Computed values

According to r2SCAN, a Nb_Ta center in Ta₄Ba₃O₁₂ (space group Im3̄m, no. 229) (1 in 8) has a substitution energy of 0.34 eV.
At the PBEsol level, a Li_Au center (next to 10 Au and 2 Sn) in ζ′-SnAu₅ (1 in 20) shows a substitution energy of -1.29 eV.
According to LDA, an As_Sn center (site 6 of 7) in Sn₇Ge₂Si₅ (space group Imm2, no. 44) (1 in 14) (remark: doubtful: it includes the strain energy of another functional's geometry) has a substitution energy of 0.23 eV.
According to PBEsol, substitutional zinc on the boron site (next to 1 C) in rhombohedral B₆C (space group R3̄m) (1 out of 48) (remark: doubtful: the cell isn't fully relaxed) has a substitution energy of 3.46 eV.
According to HSE06, an O_F center (site 2 of 3) in cryolite-type sodium hexafluoronickelate(III) (1 in 24) has a substitution energy of 3.44 eV.
At the MACE-MPA-0 (machine-learned potential) level, an In_Cd center in alpha-cesium tetraiodocadmate (space group P2₁/m, no. 11) (1 in 4) (remark: doubtful: it relaxed to a cell whose proportions differ from the given one's by over 8%) shows a substitution energy of 0.75 eV.
According to r2SCAN, Sb substituting for Ti in Hf2TiO6 (space group P42/mnm) (1 in 4) (remark: doubtful) has a substitution energy of 6.69 eV.
According to rVV10, I substituting for Te (next to 3 Ge and 3 Sb) in GeSb2Se2Te2 (space group Cm) (1 in 12) has a substitution energy of -0.17 eV.
At the PET-OMat-S (machine-learned potential) level, a Cd_Li center in BeLiSb (space group Cmc2₁, no. 36) (1 in 8) shows a substitution energy of 2.12 eV.
At the BEEF-vdW level, Ca substituting for Mg in Li2MgCl4 (space group Cmmm) (1 in 4) (remark: doubtful: it includes the strain energy of another functional's geometry) shows a substitution energy of -1.28 eV.
According to MACE-MPA-0 (machine-learned potential), a Cd_Cr center in A15 trichromium silicide (1 in 24) has a substitution energy of 3.63 eV.
According to HSE06, a B_O center in BiLa₃O (space group R3̄m, no. 166) (1 in 7) (remark: doubtful: it includes the strain energy of another functional's geometry) has a substitution energy of 5.26 eV.